Cr2GaSe4 [Fd-3m] by HSE06 -> calculated bandgap energy 0.00 eV
CaCrP2O8 [P-3] by r²SCAN+U -> calculated bandgap energy 0.41 eV